First-principles data

PET-OMAD-S (machine-learned potential) run on Rb4I3Br (space group No. 221) finished: volume per atom = 46.6 Å3/atom